DFT results

Ruddlesden-Popper Ba2SnO4 in I4/mmm, temperature: 300, mass of: Ba, mass: 24.0 | Boltzmann equation in r2SCAN, with Ba's mass set to 24 | share of the lattice thermal conductivity that is tunnelling between modes at 300 K by the Boltzmann equation in r2SCAN, with one element's mass changed 3.76 % | share of the heat-carrying phonons' scattering that is by four-phonon collisions at 300 K by the Boltzmann equation in r2SCAN, with one element's mass changed 8.8 % | free path beyond which half of the heat is carried at 300 K by the Boltzmann equation in r2SCAN, with one element's mass changed 32.1 nm | lattice thermal conductivity along a at 300 K by the Boltzmann equation in r2SCAN, with one element's mass changed 9.82 W/(m K) | lattice thermal conductivity along b at 300 K by the Boltzmann equation in r2SCAN, with one element's mass changed 9.82 W/(m K) | lattice thermal conductivity along c at 300 K by the Boltzmann equation in r2SCAN, with one element's mass changed 6.41 W/(m K)
Ag2MgSiSeS3 in #8, temperature: 300, mass of: Ag, mass: 63.5 | Boltzmann equation in r2SCAN, with Ag's mass set to 63.5 | share of the lattice thermal conductivity that is tunnelling between modes at 300 K by the Boltzmann equation in r2SCAN, with one element's mass changed 19.23 % | share of the heat-carrying phonons' scattering that is by four-phonon collisions at 300 K by the Boltzmann equation in r2SCAN, with one element's mass changed 26.8 % | free path beyond which half of the heat is carried at 300 K by the Boltzmann equation in r2SCAN, with one element's mass changed 13.5 nm | lattice thermal conductivity along a at 300 K by the Boltzmann equation in r2SCAN, with one element's mass changed 0.97 W/(m K) | lattice thermal conductivity along b at 300 K by the Boltzmann equation in r2SCAN, with one element's mass changed 1.27 W/(m K) | lattice thermal conductivity along c at 300 K by the Boltzmann equation in r2SCAN, with one element's mass changed 0.89 W/(m K)
chalcopyrite copper gallium telluride in #122, temperature: 300, mass of: Ga, mass: 27.0 | Boltzmann equation in r2SCAN+rVV10, with Ga's mass set to 27 | share of the lattice thermal conductivity that is tunnelling between modes at 300 K by the Boltzmann equation in r2SCAN, with one element's mass changed 1.13 % | share of the heat-carrying phonons' scattering that is by four-phonon collisions at 300 K by the Boltzmann equation in r2SCAN, with one element's mass changed 15.9 % | free path beyond which half of the heat is carried at 300 K by the Boltzmann equation in r2SCAN, with one element's mass changed 178.6 nm | lattice thermal conductivity along a at 300 K by the Boltzmann equation in r2SCAN, with one element's mass changed 12.53 W/(m K) | lattice thermal conductivity along b at 300 K by the Boltzmann equation in r2SCAN, with one element's mass changed 12.53 W/(m K) | lattice thermal conductivity along c at 300 K by the Boltzmann equation in r2SCAN, with one element's mass changed 11.87 W/(m K)
magnesium orthovanadate in #64, temperature: 300, mass of: Mg, mass: 65.4 | Boltzmann equation in r2SCAN, with Mg's mass set to 65.4 | share of the lattice thermal conductivity that is tunnelling between modes at 300 K by the Boltzmann equation in r2SCAN, with one element's mass changed 6.00 % | share of the heat-carrying phonons' scattering that is by four-phonon collisions at 300 K by the Boltzmann equation in r2SCAN, with one element's mass changed 4.0 % | free path beyond which half of the heat is carried at 300 K by the Boltzmann equation in r2SCAN, with one element's mass changed 68.1 nm | lattice thermal conductivity along a at 300 K by the Boltzmann equation in r2SCAN, with one element's mass changed 7.44 W/(m K) | lattice thermal conductivity along b at 300 K by the Boltzmann equation in r2SCAN, with one element's mass changed 6.35 W/(m K) | lattice thermal conductivity along c at 300 K by the Boltzmann equation in r2SCAN, with one element's mass changed 8.12 W/(m K)